{"compound": "B at the Σ = 9 (114)[1-10] symmetric tilt grain boundary in bcc Mo", "system": "1.19 solute atoms/nm²", "method": "RPBE", "remark": "the same calculation in r2SCAN missed its lab check", "minimum segregation energy over all sites, relative to the most stable bulk Mo site (negative if bound) [eV]": -3.19}